tetragonal dihafnium silicide [#140] was studied in HSE06, where its electronic DOS in a window of about ±0.4 eV centered on the Fermi energy equals 0.301 states/eV per atom.

Within PET-OMat-S (machine-learned potential), hexagonal Au$_{3}$Cu$_{2}$Zn$_{3}$ [#189] (remark: without LO-TO splitting) is found to have a maximum zone-center phonon frequency (no LO-TO splitting) of 210 1/cm.

Within r²SCAN, the (110) surface of Ni2CuSb [Fm-3m] (10.4 Å film) is found to have a mean nearest-neighbour distance of 2.487 Å, a film thickness measured between the outermost atomic centers of 8.931 Å and a shortest interatomic contact of 2.437 Å.

The (010) surface of InAl2N3 [Cc] (9.7 Å film) was studied in r2SCAN+D3(BJ), where its calculated band-gap energy equals 1.76 eV.

tetragonal Hf$_{2}$Pt$_{2}$GaBi [#122] was studied in HSE12, where its calculated band-gap energy equals 1.24 eV.

A (100) film of Ru2Co3 (about 11 Å thick ({211} on the underlying cubic axes), with Fe for the outermost Ru) was studied in r²SCAN, where its calculated band-gap energy equals 0.00 eV.

the (001) FeB-type hafnium monosilicide surface (7.8 Å thick film) was studied in rev-vdW-DF2, where its electronic DOS in a window of about ±0.2 eV centered on the Fermi energy equals 0.776 states/eV per atom.

Within r2SCAN-L, B$_\text{i}^{0}$ in trigonal YAlSi [#157] (simulation box of 27 atoms) is found to have an electronic DOS in a window of about ±0.4 eV centered on the Fermi energy of 0.386 states/eV per atom.